DFT results

formula & symmetry & system & functional & result & experiment \\
\hline
alpha-NaMnO$_2$ & No. 12 & - & r2SCAN+U & density 4.23 g/cm³ & NaMnO2 (β, Pmmn): density 4.2 g/cm³ \\
UFeCoSi$_2$ & No. 129 & NM calculation & r2SCAN & density 9.63 g/cm³; cohesive energy 5.25 eV/atom; states at Fermi level 1.011 per eV per atom & - \\
Tl4GeTe3 & Cc & - & r2SCAN+rVV10 & density 8.31 g/cm³; energy above competing phases 33 meV/atom; cohesive energy 2.88 eV/atom & - \\
BaPd$_2$Sb$_2$ & No. 123 & - & r2SCAN+rVV10 & density 7.77 g/cm³; energy above competing phases 103 meV/atom; cohesive energy 4.11 eV/atom; states at Fermi level 0.33 per eV per atom & - \\
PdF3 & R-3 & - & r2SCAN & density 5.28 g/cm³; energy above competing phases -99 meV/atom; cohesive energy 3.17 eV/atom & - \\
GdLuAl4 & F-43m & - & r2SCAN & density 6.16 g/cm³; energy above competing phases 11 meV/atom; cohesive energy 4.33 eV/atom; states at Fermi level 0.39 per eV per atom & - \\
TmNi2Sn & P63/mmc & - & r2SCAN & density 10.10 g/cm³; energy above competing phases 44 meV/atom; states at Fermi level 0.45 per eV per atom & - \\
B1 HfN & - & - & PBE & density 13.60 g/cm³; cohesive energy 7.50 eV/atom; states at Fermi level 0.31 per eV per atom & density 13.8 g/cm³ (NaCl type, X-ray density), cohesive energy 7.99 eV per atom (NaCl type) \\
NiGeO$_3$ & No. 161 & - & r2SCAN+U & density 6.30 g/cm³; energy above competing phases 85 meV/atom & - \\
Li$_2$PdTl & No. 216 & - & r2SCAN & density 8.11 g/cm³; energy above competing phases -27 meV/atom; cohesive energy 2.72 eV/atom; states at Fermi level 0.35 per eV per atom & - \\
MnBe$_2$C$_2$ & No. 164 & - & r2SCAN+rVV10 & density 4.28 g/cm³; energy above competing phases 145 meV/atom; cohesive energy 5.39 eV/atom; states at Fermi level 0.05 per eV per atom & - \\
NaMnOF & No. 156 & - & r2SCAN+U & density 3.56 g/cm³; energy above competing phases 117 meV/atom & - \\
TaNiGe & No. 62 & - & r2SCAN & density 12.37 g/cm³; energy above competing phases -85 meV/atom; cohesive energy 5.95 eV/atom; states at Fermi level 0.45 per eV per atom & - \\
Cs$_3$Zn$_4$Sb$_5$O$_{18}$ & No. 5 & - & r2SCAN+rVV10 & density 4.94 g/cm³; cohesive energy 4.15 eV/atom & - \\
Li$_2$BaSn & No. 59 & - & r2SCAN & density 3.94 g/cm³; energy above competing phases -29 meV/atom; cohesive energy 2.68 eV/atom; states at Fermi level 0.07 per eV per atom & - \\
TlTiB$_2$O$_5$F & No. 9 & - & r2SCAN & density 4.64 g/cm³; cohesive energy 6.08 eV/atom & - \\